Simulation summary

crystal, space group, case, functional, remark, result
Al3Ir, P63/mmc, "free-standing 0.85 nm thick (11-20) film, 4 atomic layers", PBEsol on rescaled r2SCAN geometries, not checked against measurements, E − E_bulk per atom at 0 K 0.322 eV per atom; surface excess energy based on nominal area at 0 K 1.44 J/m^2
C, #227, "S substitutional next to a H interstitial defect, ground-state configuration in each charge state", DD-r2SCAN, -, "V_rel (q = 0) 10.4 Å^3; min. slope of formation energy vs. (001) biaxial tensile strain across orientational variants of the defect, charge 0 -640 meV/%; maximum dE_f/dε over defect orientations for biaxial tensile strain in the (001) plane, charge state 0 -499 meV/%; dE_f/dε for uniaxial stress ∥ [110] (ε > 0 in tension, q = 0, min. over orientations) -477 meV/%; highest slope of formation energy vs. tensile strain among defect orientations, uniaxial stress along [110], charge 0 -157 meV/%"
TaSi2, #180, -, RPBE on rescaled r2SCAN geometries, not checked against measurements, bulk Sharvin conductance per unit area in the [0001] direction at 300 K 0.333 ×10¹⁵ S/m²
a free-standing (0001) film of 4 cation layers cut from hexagonal (P-3m1) La2O3, -, "indexed on a 3.9 × 3.9 × 6.1 Å cell, 2×2 cell, with 3 HCl taken up on each face per 53 Å² cell", LDA on r2SCAN+rVV10 geometries, "not checked against measurements; the film left that phase as it relaxed, and what it became depends on the search; the phase may yet survive in DFT; sensitive to the arrangement of H", size of the vacuum-level shift from one face to the other 0.09 eV
HF2⁻ attack on the Si-Si bond of Si(OH)3-SiH2CH3 in aqueous solution (carbon-doped silicon cluster model), -, "3 additional explicit water molecules, 1 M etchant, associative pathway, not the lowest path found", r2SCAN-D4/SMD//B3LYP-D4, this method missed its lab check, Gibbs free energy of activation ΔG‡ at 25 °C for the greatest climb from the reactants or any previously reached minimum 82.0 kJ/mol
amorphous In-Ga-Zn-O (In:Ga:Zn = 2:1:2), -, "O atom (bonded to 1 Ga and 2 Zn; 3.02 Å from the defect) at an O vacancy (charge 0; the missing O was bonded to 1 In and 3 Zn; nearest metals Zn at 1.5 Å, In at 1.9 Å, Zn at 2.3 Å, Zn at 2.5 Å and Zn at 3.7 Å)", HSE06 on r2SCAN geometries, such values missed their lab check; a learned potential made the glass, ¹⁷O NMR quadrupolar coupling parameter C_Q 5.21 MHz
solid C15H39N4SbSi3 (SMILES C[Si](C)(C)[N]1CCN2CC[N]([Si](C)(C)C)[Sb]1[N]([Si](C)(C)C)CC2), -, "molecular crystal, space group R-3, 2 formula units per primitive cell", r2SCAN+rVV10//rev-vdW-DF2, the same calculation in rev-vdW-DF2 missed its lab check on differences between like compounds, static-lattice sublimation energy 138.1 kJ/mol; heat of sublimation at 298 K 134.3 kJ/mol
gaseous B(SiH3)Cl2, -, name: dichloro(silyl)borane, G0W0@ωB97X-D3(BJ)//ωB97X-D3(BJ), -, "negative of the energy of occupied level 1 relative to vacuum, counted from the highest, degenerate levels grouped 10.8 eV; negative of the energy of occupied level 2 relative to vacuum, counted from the highest, degenerate levels grouped 11.9 eV; negative of the energy of occupied level 3 relative to vacuum, counted from the highest, degenerate levels grouped 12.3 eV; negative of the energy of occupied level 4 relative to vacuum, counted from the highest, degenerate levels grouped 12.8 eV; negative of the energy of occupied level 5 relative to vacuum, counted from the highest, degenerate levels grouped 13.9 eV; negative of the energy of occupied level 6 relative to vacuum, counted from the highest, degenerate levels grouped 15.0 eV"